## Ag2BaGeS4 (I222), (001) facet, 11.9 Å film
DFT-LDA results
remark: doubtful: it includes the strain energy of another functional's geometry
surface energy: 0.44 J/m²

## CuPt2Co4 (R-3m), (11-20) facet, 6.5 Å film
DFT (r2SCAN) results
remark: doubtful: it includes the strain energy of another functional's geometry
surface energy: 1.96 J/m²

## HgBiAs (R3m), (11-20) surface, 10.0 Å film
DFT (r2SCAN) results
remark: doubtful: it includes the strain energy of another functional's geometry
surface energy: 0.14 J/m²

## Sc5Si3 (I4/mcm), (101) surface, 11.9 Å film
hybrid DFT (HSE06) results
remark: doubtful: it includes the strain energy of another functional's geometry
surface energy: 1.36 J/m²

## AuY5Se4 (I4/m), (100) facet, 9.0 Å film
DFT (PBEsol) results
surface energy: 1.02 J/m²

## GaRh3 (I4/mmm), (100) facet, 3.8 Å film
DFT (PBEsol) results
surface energy: 2.33 J/m²

## MoHfSb4 (Cm), (010) facet, 9.0 Å film
hybrid DFT (HSE06) results
remark: doubtful: it includes the strain energy of another functional's geometry
surface energy: 1.32 J/m²

## GaZnAgS3 (Cm), (010) facet, 7.6 Å film
SevenNet-0 (machine-learned potential) results
surface energy: 0.30 J/m²